Computed values

Calculations on Sn₈GaGe (space group No. 82) with PBEsol, at 300 K with vibrations yield a PBEsol volume at 300 K including vibrational effects of 32.39 Å^3/atom. With HSE06 hybrid DFT, we obtain for ZrSe₂O₆ (space group No. 147) a calculated Eg^dir of 5.57 eV. Calculations on NbO(PO4) (space group Cc) with G₀W₀@r2SCAN (with r2SCAN's spin-orbit coupling added) yield a smallest direct bandgap in single-shot GW (G₀W₀) with spin–orbit effects of 5.75 eV and a calculated ΔEg (direct minus fundamental, SOC-corrected G0W0) of 0.13 eV. With r2SCAN+rVV10 with independent particles and HSE06's gap, we obtain for InCsTe₂ (space group No. 140) (gap: HSE06, wavelength: 589, thickness: 500) an ε∞ (IPA) of 6.23.